Calculated properties

the Ca-Pd-Au compound Ca₅PdAu₄ (P4/mmm) was studied in LDA (remark: doubtful: the k-mesh, or the interpolation on it, may be too coarse), where its density of states within about 0.2 eV of the Fermi level equals 0.511 states/eV per atom.